Calculated properties

CuCN2 (R-3m), -3% uniaxial strain along [0001] by r2SCAN+D3(BJ) => electronic density of states near the Fermi level (within about 0.2 eV) 0.464 states/eV per atom, mean carrier speed at the Fermi energy 4.069 10⁵ m/s
TiTaNb (P3m1) by DFT-HSE06 => electronic density of states near the Fermi level (within about 0.2 eV) 0.985 states/eV per atom, mean carrier speed at the Fermi energy 3.975 10⁵ m/s
VMo₇ (P4/mmm) by SCAN => electronic density of states near the Fermi level (within about 0.2 eV) 0.513 states/eV per atom
In2Al3N3P2 (R3m) by SCAN+rVV10 => electronic density of states near the Fermi level (within about 0.2 eV) 0.072 states/eV per atom
CuAuSn8 (C222), +1.6% biaxial strain in the (010) plane by v2-sregTM => electronic density of states near the Fermi level (within about 0.2 eV) 0.467 states/eV per atom
La₂PdAs₂ (P6₃/mmc), 0.5 GPa by WC => electronic density of states near the Fermi level (within about 0.2 eV) 0.234 states/eV per atom
PtWTe₄ (R3̄m) by DFT (LDA) => electronic density of states near the Fermi level (within about 0.2 eV) 0.407 states/eV per atom
dialuminum monoxide (I4₁/amd), at the lattice parameters of Sc₂O by DFT-r2SCAN => electronic density of states near the Fermi level (within about 0.2 eV) 0.291 states/eV per atom
wolfram by PBEsol+SOC => electronic density of states near the Fermi level (within about 0.2 eV) 0.411 states/eV per atom, mean carrier speed at the Fermi energy 7.673 10⁵ m/s
Co₃PdGe₄ (C2/m) by r2SCAN+rVV10 => electronic density of states near the Fermi level (within about 0.2 eV) 0.559 states/eV per atom
Ca₃Y (Cmmm), 4 GPa by TPSS => electronic density of states near the Fermi level (within about 0.2 eV) 1.668 states/eV per atom, mean carrier speed at the Fermi energy 1.631 10⁵ m/s
Ni₂Se₃ (P2₁/m) by DFT-r2SCAN => electronic density of states near the Fermi level (within about 0.2 eV) 0.689 states/eV per atom
VRh₂ (I4/mmm) by r2SCAN+rVV10 => electronic density of states near the Fermi level (within about 0.2 eV) 1.087 states/eV per atom, mean carrier speed at the Fermi energy 4.148 10⁵ m/s
ordered TaGa₀.₇₅Al₀.₂₅ (Pmm2) by DFT-r2SCAN => electronic density of states near the Fermi level (within about 0.2 eV) 0.223 states/eV per atom
BaPbAu₂As₂ (P3̄m1), at the lattice parameters of BaCaAu₂As₂ by DFT-HSE06 => electronic density of states near the Fermi level (within about 0.2 eV) 0.084 states/eV per atom
Mn (P63/mmc), at 15 GPa by DFT (LDA) => electronic density of states near the Fermi level (within about 0.2 eV) 1.286 states/eV per atom